formula, symmetry, functional, longitudinal wave velocity of the polycrystalline aggregate [km s⁻¹], transverse elastic wave velocity in the polycrystal [km s⁻¹], θD from the mean sound velocity [K]
MoCo2, "Fd-3m, no. 227", EAM (force field), 5.451, 2.779, 393.9